We ran r²SCAN on orthorhombic AlIn3NPAs2 (Pmm2) and found that its mixing enthalpy with respect to Pmm2 In4NPAs2 and Pmm2 Al4NPAs2 is 25.51 meV per atom.